r²SCAN+rVV10 with HSE06 band edges run on K2Au2SnS4 (P-1), interstitial H, in the growth that favours it most (remark: further charges may be stable) finished: defect formation energy at mid-gap = 1.38 eV
r²SCAN with HSE06 band edges run on Ag2TiF6 (P42/mnm), O on F's site, site 8j at 0.32 0.32 0.37 (remark: further charges may be stable) finished: no-phonon line energy for electron trapping by the defect in charge state 0 = 2.30 eV, Franck-Condon shift d_FC for capture of an electron by a center of charge 0 = 0.96 eV, average phonon energy ⟨ħω⟩ for electron trapping at a defect of charge 0 = 53 meV, configuration-coordinate crossing-point barrier for electron capture by the 0 charge state = 0.47 eV, vertical emission energy for radiative electron capture by the 0 state = 1.34 eV, full width at half maximum of the emission band at 300 K for electron capture at charge 0 = 0.60 eV
r²SCAN+rVV10 run on ZnInF3 (#63), (021)-oriented surface, terminated by F over InF, from the bulk band edges finished: ionisation energy = 4.88 eV
r²SCAN run on brannerite-type ZnV2O6 (#12), (201)-oriented surface, terminated by O over O, from the bulk band edges finished: ionisation energy = 8.68 eV
r²SCAN+rVV10 with HSE06 band edges run on GaSe2 (#1), V_{Se} center, site 1a at 0.5 0.89 0.24 (remark: From another starting structure this defect rearranged the whole cell, so a lower form exists, its energies are upper limits, and its levels may be wrong) finished: unpaired-electron count n_unp at a net charge of 0 = 0.00, unpaired-electron count n_unp at a net charge of -1 = 1, unpaired-electron count n_unp at a net charge of -2 = 0.00
r²SCAN run on BiF3 (Pnma), (001) surface, ending in F (out of 3 F) over 2 F (out of 3 F) and Bi, from the bulk band edges finished: E_vac − E_CBM = 2.93 eV
DD-RSH-CAM run on Zn2SiO4 phase III, P_{Si} center finished: donor level (+/0) above E_v = 6.93 eV, donor level (+/0) below E_c = 0.12 eV
r²SCAN with HSE06 band edges run on Cu2CdGeSeS3 (#8), S_{Se} center, in the growth that favours it most finished: formation energy (charge 0, Fermi level at VBM) = -0.08 eV